Simulation summary

| Crystal | System | Functional | Remark | Activation energy of the vacancy hop relative to that of Ta itself (difference in barriers minus vacancy binding) [eV] |
|---|---|---|---|---|
| Si_Ta in a-Ir45Ta55 | avg. over sites | PBEsol on r2SCAN geometries | the same calculation in r2SCAN missed its lab check; a learned potential made the glass; only 2 sites gave a value; sites were chosen for an easy hop of the host's atom | 0.71 |
| Be_Ta in a-Cu50Ta50 | avg. over sites | RPBE on r2SCAN geometries | the same calculation in r2SCAN missed its lab check; a learned potential made the glass; only 2 sites gave a value; sites were chosen for an easy hop of the host's atom | 0.23 |
| V on Ta's site in amorphous Ni50Ta50 | mean over sites | DFT (r2SCAN) | this method missed its lab check; a learned potential made the glass; only 2 sites gave a value; sites were chosen for an easy hop of the host's atom | 0.40 |
| Pt on Ta's site in amorphous Ru50Ta50 | mean over sites | DFT (r2SCAN) | this method missed its lab check; a learned potential made the glass; only 2 sites gave a value; sites were chosen for an easy hop of the host's atom | 0.37 |